## HfNbMn₄ intermetallic (P6₃mc)
DFT (r2SCAN) results
largest site-resolved magnetic moment: 3.12 Bohr magnetons
volume magnetization μ_0M: 0.00 T
unsigned degree of spin polarisation at E_F: 0.00 %